{"formula": "normal Ge–Ge bond close to the interface between a nitrided GeO2 film and a (001)-oriented Ge substrate", "case": "1.1 Å into the Ge from interface 2, total charge 0, reaction: among the atoms of Ge-Ge + H2O, a step that breaks Ge-Ge and O-H and forms Ge-H and Ge-H", "xc": "r2SCAN+rVV10", "remark": "one path at one site in one model; not checked against measurements", "energy of the final state relative to the initial state [eV]": 0.92}
{"formula": "an O vacancy near the interface of amorphous Al2O3 on amorphous In3GaZn2O8", "case": "0.6 Å into the amorphous In3GaZn2O8 from interface 2, total charge +2, reaction: H in the O vacancy + H on a nearby anion → the vacancy + H2", "xc": "DFT-HSE06", "remark": "one path at one site in one model; the end is hardly a minimum; the reactants have a lower arrangement; not checked against measurements", "energy of the final state relative to the initial state [eV]": 1.15}
{"formula": "unsaturated bond on a Ga atom bonded to three N atoms, close to the interface of Si3N4 on the polar faces of Al0.25Ga0.75N", "case": "0.6 Å into the Al0.25Ga0.75N from interface 1, the metal face, (0001), of Al0.25Ga0.75N against Si3N4, total charge 0, reaction: Ga• + H2 → Ga-H + H", "xc": "HISS", "remark": "one path at one site in one model; the released atom ends up bonded, not free; an end point may not be fully relaxed; the path dips below its start; not checked against measurements", "energy of the final state relative to the initial state [eV]": 0.27}
{"formula": "intact Al–O bond near the amorphous Al2O3/amorphous InGa3Zn2O8 interface", "case": "0.1 Å into the amorphous InGa3Zn2O8 from interface 1, total charge 0, reaction: among the atoms of Al-O + H2, a step that breaks In-O and H-H and forms In-H, Zn-O and O-H", "xc": "DFT-HSE06", "remark": "one path at one site in one model; not checked against measurements", "energy of the final state relative to the initial state [eV]": 0.89}
{"formula": "a Si dangling bond (backed by one Ge, one O and one Si) near the interface of HfO2/SiO2 on Si0.75Ge0.25(001) strained to Si", "case": "0.6 Å into the Si0.75Ge0.25 from interface 1, the upper (001) face of Si0.75Ge0.25 against SiO2, total charge -1, reaction: Si-H + H in a bond of the channel → bare Si + H2", "xc": "HISS", "remark": "one path at one site in one model; the bonds that change differ from those named; an end point may not be fully relaxed; the same calculation in HSE06 missed its lab check", "energy of the final state relative to the initial state [eV]": -1.02}
{"formula": "oxygen vacancy (V_O) close to the interface between amorphous SiO2 and amorphous InGaZnO4", "case": "0.1 Å into the amorphous SiO2 from interface 2, total charge +2, reaction: H in the O vacancy + H on a nearby anion → the vacancy + H2", "xc": "HISS", "remark": "one path at one site in one model; the end was held apart, and is no minimum; not checked against measurements", "energy of the final state relative to the initial state [eV]": 2.10}
{"formula": "oxygen vacancy (V_O) close to the interface between amorphous HfO2 and amorphous InGaZnO4", "case": "6.3 Å into the amorphous InGaZnO4 from interface 1, total charge +2, reaction: H in the O vacancy + H on a nearby anion → the vacancy + H2", "xc": "DFT-HSE06", "remark": "one path at one site in one model; the end was held apart, and is no minimum; the H2 is bound to the site; not checked against measurements", "energy of the final state relative to the initial state [eV]": 1.62}
{"formula": "an O vacancy near the interface of monoclinic HfO2(001) on amorphous SiO2", "case": "0.6 Å into the amorphous SiO2 from interface 1, total charge 0, reaction: the O vacancy + H2 → 2 H on its cations", "xc": "r2SCAN+rVV10", "remark": "one path at one site in one model; not checked against measurements", "energy of the final state relative to the initial state [eV]": -1.47}
{"formula": "a Ge dangling bond (backed by three Ge) near the interface of Al2O3 on Ge(001)", "case": "0.6 Å into the Ge from interface 2, the lower (001) face of Ge against Al2O3, total charge +1, reaction: Ge-H + H on an anion → bare Ge + H2", "xc": "DFT-HSE06", "remark": "one path at one site in one model; the end was held apart, and is no minimum; the path dips below its start; the reactants have a lower arrangement; not checked against measurements", "energy of the final state relative to the initial state [eV]": 2.11}
{"formula": "regular silicon-silicon bond near the interface of SiO2 on Si(001)", "case": "0.2 Å into the amorphous SiO2 from interface 2, total charge 0, reaction: Si-Si + H2 → Si-H + H-Si", "xc": "RPBE", "remark": "one path at one site in one model; not checked against measurements", "energy of the final state relative to the initial state [eV]": 0.36}
{"formula": "threefold-coordinated Si atom bonded to two O and one Si near the interface of SiO2 on Si0.75Ge0.25(110) strained to the in-plane lattice constant of Si", "case": "1.4 Å into the amorphous SiO2 from interface 1, total charge 0, reaction: Si-H → H in one of that atom's back bonds", "xc": "HISS", "remark": "one path at one site in one model; the bonds that change differ from those named; the same calculation in HSE06 missed its lab check", "energy of the final state relative to the initial state [eV]": 1.90}
{"formula": "oxygen vacancy near the Si4O5N2/Si(001) interface", "case": "0.3 Å into the amorphous Si4O5N2 from interface 1, total charge 0, reaction: Si-Si + H2O → Si-OH + H-Si", "xc": "DFT-r2SCAN", "remark": "one path at one site in one model; an end point may not be fully relaxed; the path dips below its start; the path dips below its end; not checked against measurements", "energy of the final state relative to the initial state [eV]": -0.41}